compound; space group; system; theory; γ_surf [J/m2]
AlCd₂AgS₄; I4̄2m, no. 121; (102)-oriented surface; r2SCAN+rVV10; 0.66